Computed values

Calculations on the (111) facet of cubic Co7NiSi16 [Fm-3m] with r²SCAN yield an E_ads(F) from r2SCAN of -1.13 eV.
Calculations on monoclinic ZnInGaON2 [Cc] with r²SCAN yield a G of 65 GPa and an elastic modulus (E) of 170 GPa.
Calculations on CuAlCr4Te8 [F-43m] with r²SCAN yield a K0 of 59 GPa.
Calculations on tetragonal HfNb5Ge6Sb5Te [P4mm] with r²SCAN yield a mean atomic volume of 19.5 Å³ per atom.
With r²SCAN, we obtain for cubic Mn3Zn3B [Fd-3m] a calculated band gap of 0.00 eV.
With r²SCAN+rVV10, we obtain for the (0001) surface of Sn3Ta2NbSe3S3 [P63] a surface energy of 0.38 J/m2.
With HSE, we obtain for GdHf16V(CN2)9N18 [Cm] a calculated band gap of 1.38 eV.
Calculations on Li4ZrO4 [Cmcm] with G0W0 from r²SCAN (with r²SCAN's spin-orbit coupling added) yield a calculated G0W0+SOC direct band gap of 7.32 eV and a calculated difference between the direct and fundamental band gaps (G0W0+SOC) of 0.24 eV.
With HSE, we obtain for tetragonal BaNd2Sc2O7 [P42/mnm] (remark: 4f levels left out) a calculated smallest direct gap of 5.28 eV and a calculated E_gap with SO coupling of 5.15 eV.
Calculations on NaRu4Ga2Al3 [P4/mmm] with r²SCAN+rVV10 yield a ΔHf of -0.47 eV/atom.
Calculations on Li3Eu3Te2O12 [Ia-3d] with HSE yield a calculated band gap of 3.51 eV.
With rev-vdW-DF2, we obtain for NaPtAsS2 [Cmc21] a crystal density of 5.71 g/cc.